1. the reaction MoHCp(CO)3* + O* → MoH(cyclo[CCHCHCHCH])(CO)3* + OH* on Mo(110): harmonic transition-state theory on RPBE//rev-vdW-DF2 (remark: a much lower path may exist) log10 of the forward rate constant in s⁻¹ at 200 °C, per site at unit coverages -17.7, log10 of the forward rate constant in s⁻¹ at 300 °C, per site at unit coverages -12.2, log10 of the forward rate constant in s⁻¹ at 400 °C, per site at unit coverages -8.3, log₁₀(k_−1/s⁻¹), reverse step, per site with θ = 1 for each reacting adsorbate, T = 300 °C -2.9
2. splitting of adsorbed CN into adsorbed carbon and nitrogen atoms on the (111) surface of rhodium already carrying 6.0 nitrogen atoms per square nanometer, 1.01 nm² cell: harmonic transition-state theory on r2SCAN+rVV10//rev-vdW-DF2 (remark: the same calculation in rev-vdW-DF2 missed its lab check on clean surfaces' barriers; the layer has a lower arrangement that the search missed; the slab's lower magnetic state isn't used) 200 °C forward rate constant, log10(k/s⁻¹) -12.7, 300 °C forward rate constant, log10(k/s⁻¹) -8.4, 400 °C forward rate constant, log10(k/s⁻¹) -5.4
3. the reaction chain-C6* → CCCCC* + C* on Ir(111), chain-C6: a chain of bare carbon atoms: harmonic transition-state theory on rev-vdW-DF2 (remark: this method missed its lab check on barriers) 200 °C forward rate constant, log10(k/s⁻¹) -1.5, 300 °C forward rate constant, log10(k/s⁻¹) 1.0, 400 °C forward rate constant, log10(k/s⁻¹) 2.9, log₁₀(k_−1/s⁻¹), reverse step, per site with θ = 1 for each reacting adsorbate, T = 300 °C 0.4
4. conversion of Rh(CH₃CH(CH₂)CH₃)(PF₃)₂ + H to Rh(PF₃)₂ + CH₃CH(CH₃)CH₃ (all species adsorbed) on the Al/Rh termination of RhAl(110): harmonic transition-state theory on rev-vdW-DF2 (remark: this method missed its lab check on barriers) log10 of the forward rate constant in s⁻¹ at 200 °C, per site at unit coverages 9.3, log10 of the forward rate constant in s⁻¹ at 300 °C, per site at unit coverages 10.0, log10 of the forward rate constant in s⁻¹ at 400 °C, per site at unit coverages 10.4, log₁₀(k_−1/s⁻¹), reverse step, per site with θ = 1 for each reacting adsorbate, T = 300 °C 2.6
5. reaction RuCp2* → Ru(Cp)* + (Cp)* on Ru(0001): harmonic transition-state theory on optB88-vdW//rev-vdW-DF2 (remark: the same calculation in rev-vdW-DF2 missed its lab check on barriers; the saddle is mainly another motion than the bond's breaking) 200 °C forward rate constant, log10(k/s⁻¹) 0.7, 300 °C forward rate constant, log10(k/s⁻¹) 2.8, 400 °C forward rate constant, log10(k/s⁻¹) 4.3, log₁₀(k_−1/s⁻¹), reverse step, per site with θ = 1 for each reacting adsorbate, T = 300 °C -18.2, log10 of the reactive sticking coefficient at 300 °C -3.7
6. the reaction Ta(N(CH3)2)4* → Ta(N(CH3)2)3* + N(CH3)2* on N-terminated ε-TaN(10-11): harmonic transition-state theory on rev-vdW-DF2 (remark: this method missed its lab check on barriers) 200 °C forward rate constant, log10(k/s⁻¹) 12.6, 300 °C forward rate constant, log10(k/s⁻¹) 12.6, 400 °C forward rate constant, log10(k/s⁻¹) 12.7, log₁₀(k_−1/s⁻¹), reverse step, per site with θ = 1 for each reacting adsorbate, T = 300 °C -4.0
7. conversion of the ring species cyclo[C(O)CHCHCHCHCHCHCH]* to cyclo[C(O)CCHCHCHCHCHCH]* with release of H* onto Cu(111): harmonic transition-state theory on rev-vdW-DF2 (remark: this method missed its lab check on barriers) 200 °C forward rate constant, log10(k/s⁻¹) 0.4, 300 °C forward rate constant, log10(k/s⁻¹) 2.7, 400 °C forward rate constant, log10(k/s⁻¹) 4.3, log₁₀(k_−1/s⁻¹), reverse step, per site with θ = 1 for each reacting adsorbate, T = 300 °C 8.5
8. AlH₃(N(CH₃)₃)(ads) → AlH₃(ads) + N(CH₃)₃(ads) on IrAl(110) (Al/Ir-terminated): harmonic transition-state theory on optB88-vdW//rev-vdW-DF2 (remark: the same calculation in rev-vdW-DF2 missed its lab check on barriers; it probably has a faster way to split) 200 °C forward rate constant, log10(k/s⁻¹) 4.8, 300 °C forward rate constant, log10(k/s⁻¹) 6.3, 400 °C forward rate constant, log10(k/s⁻¹) 7.4, log10 of the reactive sticking coefficient at 300 °C 0.0
9. the reaction Co(CO)2(NO)* → Co(CO)(NO)* + CO* on Al/Co-terminated CoAl(110): harmonic transition-state theory on RPBE//rev-vdW-DF2 200 °C forward rate constant, log10(k/s⁻¹) 9.6, 300 °C forward rate constant, log10(k/s⁻¹) 10.1, 400 °C forward rate constant, log10(k/s⁻¹) 10.5, log₁₀(k_−1/s⁻¹), reverse step, per site with θ = 1 for each reacting adsorbate, T = 300 °C 8.4
10. reaction Al(CH3CH(CH3)O)(N(CH3)2)* → Al(N(CH3)2)* + CH3CH(CH3)O* on Al-terminated Al3Ti(110): harmonic transition-state theory on optB88-vdW//rev-vdW-DF2 (remark: the same calculation in rev-vdW-DF2 missed its lab check on barriers) 200 °C forward rate constant, log10(k/s⁻¹) 2.3, 300 °C forward rate constant, log10(k/s⁻¹) 4.1, 400 °C forward rate constant, log10(k/s⁻¹) 5.4, log₁₀(k_−1/s⁻¹), reverse step, per site with θ = 1 for each reacting adsorbate, T = 300 °C 10.0
11. adsorbed Si₂H₆ + adsorbed I → adsorbed SiH₃SiH₂ + adsorbed HI on Si-terminated TaSi₂(10-12): harmonic transition-state theory on optB88-vdW//rev-vdW-DF2 (remark: the same calculation in rev-vdW-DF2 missed its lab check on barriers; an adsorbate has partly split; the surface itself rearranges) log10 of the forward rate constant in s⁻¹ at 200 °C, per site at unit coverages 0.7, log10 of the forward rate constant in s⁻¹ at 300 °C, per site at unit coverages 3.0, log10 of the forward rate constant in s⁻¹ at 400 °C, per site at unit coverages 4.6
12. reaction TiF4* + SiI3* → TiF3* + SiFI3* on Si-terminated C49-TiSi2(021) (axes a < c < b): harmonic transition-state theory on optB88-vdW//rev-vdW-DF2 (remark: the same calculation in rev-vdW-DF2 missed its lab check on barriers; the surface itself rearranges; an adsorbate has partly split; further bonds break past the saddle) log10 of the forward rate constant in s⁻¹ at 200 °C, per site at unit coverages 7.6, log10 of the forward rate constant in s⁻¹ at 300 °C, per site at unit coverages 8.4, log10 of the forward rate constant in s⁻¹ at 400 °C, per site at unit coverages 8.9
13. elementary step CH₂C* → CHC* + H* on the Si-terminated (210) surface of HfSi (cell with b < c < a): harmonic transition-state theory on r2SCAN+rVV10//rev-vdW-DF2 (remark: the same calculation in rev-vdW-DF2 missed its lab check on barriers) 200 °C forward rate constant, log10(k/s⁻¹) 2.5, 300 °C forward rate constant, log10(k/s⁻¹) 4.3, 400 °C forward rate constant, log10(k/s⁻¹) 5.6, log₁₀(k_−1/s⁻¹), reverse step, per site with θ = 1 for each reacting adsorbate, T = 300 °C 8.2
14. elementary step CH₂C* → CHC* + H* at the Ni/Si-terminated (111) surface of NiSi: harmonic transition-state theory on r2SCAN+rVV10//rev-vdW-DF2 (remark: the same calculation in rev-vdW-DF2 missed its lab check on barriers) 200 °C forward rate constant, log10(k/s⁻¹) -2.6, 300 °C forward rate constant, log10(k/s⁻¹) 0.2, 400 °C forward rate constant, log10(k/s⁻¹) 2.2, log₁₀(k_−1/s⁻¹), reverse step, per site with θ = 1 for each reacting adsorbate, T = 300 °C 3.8
15. the reaction CHNH2* → CHNH* + H* on Al-terminated Al3Ta(110): harmonic transition-state theory on RPBE//rev-vdW-DF2 200 °C forward rate constant, log10(k/s⁻¹) -0.1, 300 °C forward rate constant, log10(k/s⁻¹) 2.2, 400 °C forward rate constant, log10(k/s⁻¹) 3.9, log₁₀(k_−1/s⁻¹), reverse step, per site with θ = 1 for each reacting adsorbate, T = 300 °C 0.5
16. *MoNF₄ + *H → *MoNF₃ + *HF over Mo/N-terminated β-phase Mo₂N(001): harmonic transition-state theory on RPBE//rev-vdW-DF2 log10 of the forward rate constant in s⁻¹ at 200 °C, per site at unit coverages -1.7, log10 of the forward rate constant in s⁻¹ at 300 °C, per site at unit coverages 1.0, log10 of the forward rate constant in s⁻¹ at 400 °C, per site at unit coverages 2.9, log₁₀(k_−1/s⁻¹), reverse step, per site with θ = 1 for each reacting adsorbate, T = 300 °C 8.8
17. surface reaction AlClI₃* → AlClI₂* + I* on the Al-terminated γ-TiAl(110) surface: harmonic transition-state theory on RPBE//rev-vdW-DF2 (remark: a bond is so stretched that an adsorbate may be little more than its pieces; only an estimate, as no saddle converged) 200 °C forward rate constant, log10(k/s⁻¹) 12.1, 300 °C forward rate constant, log10(k/s⁻¹) 12.1, 400 °C forward rate constant, log10(k/s⁻¹) 12.2
18. the reaction N2O* → NO* + N* on Co(0001): harmonic transition-state theory on optB88-vdW//rev-vdW-DF2 (remark: the same calculation in rev-vdW-DF2 missed its lab check on barriers) 200 °C forward rate constant, log10(k/s⁻¹) 9.4, 300 °C forward rate constant, log10(k/s⁻¹) 10.0, 400 °C forward rate constant, log10(k/s⁻¹) 10.4, log₁₀(k_−1/s⁻¹), reverse step, per site with θ = 1 for each reacting adsorbate, T = 300 °C -5.1, log10 of the reactive sticking coefficient at 300 °C -0.1